Calculated properties

amorphous Ga-Zn mixed oxide with a molar Ga-to-Zn ratio of 5:1, O atom (neighbours Ga at 1.80 Å (which has 3 O), Ga at 2.04 Å (5 O), Ga at 2.09 Å (5 O); 2.95 Å from the defect) at an O vacancy (charge +1; the missing O was bonded to 3 Ga and 1 Zn; nearest metals Ga at 1.6 Å, Ga at 1.9 Å, Zn at 2.6 Å, Ga at 2.8 Å and Ga at 3.6 Å); LAK on r²SCAN geometries (remark: not checked against measurements; a learned potential made the glass; this form is never the stable one in HSE06); ¹⁷O a_iso: -41.2 MHz; principal ¹⁷O hyperfine coupling constant of smallest magnitude: -19.8 MHz; principal value of A(¹⁷O) with the second-largest magnitude: -20.9 MHz; largest-magnitude principal value of the ¹⁷O hyperfine tensor: -82.9 MHz